Simulation summary

non-crystalline In–Ga–Zn oxide with [In]:[Ga]:[Zn] = 5:1:6, O atom (bonded to 1 In and 3 Zn; 2.61 Å from the defect) at an O vacancy holding two H (charge +2; as one H on metal and a hydroxyl; the missing O was bonded to 2 In and 1 Ga; nearest metals Ga at 1.8 Å, In at 2.3 Å, In at 2.4 Å, Zn at 3.4 Å and Zn at 3.7 Å) by HSE06 on r²SCAN geometries (remark: such values missed their lab check; a learned potential made the glass; the sign means little, as η is near 1) => ¹⁷O QCC (C_Q) 4.13 MHz